DFT results

According to r2SCANh, Li₃As (P6₃/mmc) has a formation energy of -0.84 eV per atom. Experiment gives it a formation enthalpy of -340 kJ/mol, or -0.881 eV/atom.
According to r2SCAN, NdAu₄Sb₁₂ (Im-3) has a volume of 27.9 Å³ per atom.
At the HSEsol level, CaCd₂As₂ (P-3m1) shows a calculated least direct gap of 0.97 eV, a density of 5.86 g/cm³ and an energy above competing phases of -88 meV/atom. Experimentally, CaCd2As2 (P-3m1) has a density of 5.74 g/cm³ (CaAl2Si2 type, X-ray density, X-ray diffraction).
According to HSE06, BaSnS₂ (P2₁/c) has a calculated band gap of 1.66 eV. In the lab, it shows a band gap of 2.4 eV (monoclinic).
At the r2SCAN level, TaCoB₂ (Pnma) (spin-unpolarized) shows a density of 11.56 g/cm³, a cohesive energy of 6.88 eV/atom and a states at Fermi level of 0.33 per eV per atom.
At the PBE level, Sc₂RuB₆ (P2/m) shows a magnetic moment of 0.00 μB per atom.
According to PBE linear response, MnPtSb (F-43m) (transition: Curie) has a Curie-Weiss temperature by linear response of 964 K and a magnon bandwidth by linear response of 158 meV. As measured, it has a Curie-Weiss temperature of 670 K.
According to r2SCAN, Li₄TaO₄F (C2/m) has a magnetic moment of 0.00 μB per atom.
At the r2SCAN level, VNiSn (P63/mmc) shows a magnetic moment of 0.00 μB per atom.
At the r2SCAN level, Fr₄Sn₂S₅ (P-1) shows a density of 4.72 g/cm³ and an energy above competing phases of 11 meV/atom.
According to HSEsol, LiScP₂Se₆ (P-31c) has a calculated least direct gap of 2.67 eV, a density of 4.04 g/cm³ and an energy above competing phases of -57 meV/atom.
According to r2SCAN, Pa₂Ru₂Sn (Cmmm) has a magnetic moment of 0.00 μB per atom.
At the r2SCAN level, PuB2 (P6/mmm) shows a density of 12.48 g/cm³, a cohesive energy of 5.69 eV/atom and a states at Fermi level of 0.77 per eV per atom. Experimentally, it has a density of 12.81 g/cm³ (hexagonal, theoretical density).
At the r2SCAN+rVV10 level, PbAs2O6 (P-31m) shows a bulk modulus of 134 GPa.
According to r2SCAN, LaAu₂Al₂ (P4/nmm) has a shear modulus of 42 GPa and a Young's modulus of 111 GPa.
According to r2SCAN, Ra₃CeNiO₆ (R-3c) has a volume of 17.3 Å³ per atom.